Computed values

- a-InGaZnO₄ (cooling rate 3 K/ps), In atom (with a share of the trapped electrons; neighbours O at 2.16, 2.22, 2.24, 2.27 and 2.36 Å; nearest metal Ga at 2.76 Å; 4.39 Å from the defect) at interstitial H (charge -1; as a hydroxyl; nearest metals Zn at 2.3 Å, Zn at 2.5 Å, In at 2.6 Å, In at 2.6 Å and Ga at 3.0 Å): HSE06 ΔSCF on r2SCAN geometries (remark: not checked against measurements; a learned potential made the glass; it may ionize in a larger cell; metals trap two of the electrons, and in HSE06 such forms are almost never as stable as charge +1; without the cell's charged background, about 0.2 eV higher per unit of positive charge) EB(In 3d) − ⟨EB(In 3d, defect-free film)⟩ -1.16 eV